DFT results

compound; space group; theory; remark; energy of mixing from AgCuIn2Se4 and AgCuIn2S4 in the I-4 structure [meV/atom]
In2CuAgSeS3; P1; rev-vdW-DF2; doubtful: it includes the strain energy of another functional's geometry; 1.846